DFT results

Compound, Space group, Functional, Result
Hf1 N2 Sc2, "R-3m, No. 166", DFT (r2SCAN), unscreened plasma energy of free electrons 2.32 eV; least unscreened plasma energy over polarisations 1.59 eV; lowest plasmon 14.59 eV; plasmonic quality −ε1/ε2 at 633 nm 0.25; sunlight absorbed by an opaque piece 43 %; daylight through a 10 nm film 38 %
CoPt2, Cmcm, DFT (r2SCAN), unscreened plasma energy of free electrons 4.95 eV; least unscreened plasma energy over polarisations 4.77 eV; plasmonic quality −ε1/ε2 at 633 nm 0.51; sunlight absorbed by an opaque piece 30 %; daylight through a 10 nm film 16 %; width of hyperbolic range 0.00 eV